D022 vanadium trialuminide by DFT (PBE) (remark: doubtful) => N(E) within ~0.2 eV of EF 0.190 states/eV per atom
Mn3Ge [Pm-3m] by PW91 (remark: doubtful) => net magnetization 1.3 Bohr magnetons per atom [measured: Mn3Ge (D0_22, I4/mmm): saturation moment per atom 0.23 μB (298 K, composition Mn3.4Ge)]
NaSbOSe [R3m] by SevenNet-0 (machine-learned potential) => wavenumber of the lowest-lying optical phonon at the Brillouin zone centre (negative if imaginary) -118.2 cm-1
tungsten triselenide [P4/ncc], -2% equibiaxial strain in (001) by PBE+D3(BJ) => hole effective mass (harmonic mean over directions) 0.757 m_e, strain energy 9.671 meV per atom, average in-plane stress (σxx + σyy)/2 (tensile > 0) -2.783 GPa
Gd3Pd4As2P2 [Pmmm] by PBE+U => atomic volume 19 Å³ per atom
selenium dioxide [Pmc2_1], +1% equibiaxial strain in (001) by PBE+D3(BJ) => longest Se–X distance (X = first-shell neighbor) 1.841 Å, out-of-plane strain normal to (001) -1.067 %
zirconium ditelluride, two-dimensional crystal, at the lattice parameters of TiTe2 by MACE-MPA-0 (machine-learned potential) => wavenumber of the lowest-lying optical phonon at the Brillouin zone centre (negative if imaginary) 92.59 cm-1
AlAg [R-3m] by DFT (PBE) => N(E) within ~0.2 eV of EF 0.333 states/eV per atom, Fermi velocity averaged over the Fermi surface 9.747 10⁵ m/s, ħω_p (directional average) 8.105 eV, bare in-plane plasma frequency ωp,ab 8.554 eV, ħω_p,c 7.124 eV, orientation-averaged ρλ product 8.435 10⁻¹⁶ Ω m²
Cd2SSe [P-4m2], -3% biaxial strain in the (001) plane by DFT (r2SCAN) => atomic volume 27 Å³ per atom
BaPbGe2O6 [P4/mmm] by DFT (PBEsol) => ΔEf -1.9 eV per atom
La2RuTiO6 [R-3] by PET-OMat-S (machine-learned potential) (remark: without LO-TO splitting) => highest phonon wavenumber at q = 0 (without LO–TO splitting) 661 cm-1
Mg2Br3I [P3m1] by GW (G0W0 from LDA) => calculated direct band gap 4.709 eV
W3MoSe7Te [P3m1] by GFN1-xTB (tight binding) => calculated direct band gap 1.284 eV
Pb2ZnSe3 [I4/mmm] by rev-vdW-DF2 => ΔEf -0.5 eV per atom
Sb2SeTe2, two-dimensional crystal, under an in-plane biaxial strain of -0.8% by WC => calculated electronic band gap 0.9 eV
CsNaHI [P4mm] by WC (remark: without LO-TO splitting) => highest phonon wavenumber at q = 0 (without LO–TO splitting) 767 cm-1